Calculated properties

With r2SCAN+rVV10, we obtain for an antiparallel bilayer of InSe midway between AbbA BaaB and AbbA CbbC stacking (sites lettered from the bottom, anions in capitals) (remark: not checked against measurements) an energy relative to AbbA BaaB stacking of 18.59 meV per unit cell and an interlayer spacing between the facing atomic planes of 3.268 Å.

With rev-vdW-DF2, we obtain for an antiparallel bilayer of GaS midway between AbbA BaaB and AbbA CbbC stacking (sites lettered from the bottom, anions in capitals) (remark: not checked against measurements; sensitive to the choice of valence shells) an energy relative to AbbA BaaB stacking of 12.59 meV per unit cell and an interlayer spacing between the facing atomic planes of 3.238 Å.